Calculated properties

We ran r2SCAN ΔSCF on r2SCAN+rVV10 geometries on an N atom (in C10H26HfN3; bonded to 2 C and Hf; one of 2 alike) of the adsorbed product of the step O-Hf(NEt2)3* → O-Hf(NHEt)(NEt2)2* + CH2=CH2 (earlier: Hf(NEt2)4 binds at O-H and loses NEt2 as HNEt2) on (101) surface of α-cristobalite SiO2 with a single-silanol density of 4.9 nm⁻² (coverage = 0.61/nm2) (remark: its lab check passed, but had no case like this; the product may have lower forms) and found that its BE(N 1s) relative to E_vac of the surface prior to adsorption (single-line experimental calibration) is 402.65 eV.

We ran r2SCAN ΔSCF on r2SCAN+rVV10 geometries on a surface N atom (bonded to 2 H and Al; accepting 3 H bonds from N, donating an H bond to N; level with the adsorbate-free surface's top heavy atom) beside reacted HF (split into F (on Al) and H (on N)) on AlN(0001) with 75% NH2 and 25% NH3 on the top-layer Al sites (coverage = 1.00/nm2) (remark: its lab check passed, but had no case like this; the slab has an unscreened polarization field; the slab's own field lowers the top's lines by roughly 0.55 eV against the substrate's; other products may be lower) and found that its BE(N 1s) relative to E_vac of the surface prior to adsorption (single-line experimental calibration) is 401.20 eV, its XPS chemical shift of N 1s from the substrate component is 0.50 eV and its initial-state N 1s chemical shift referenced to the substrate signal is -0.42 eV.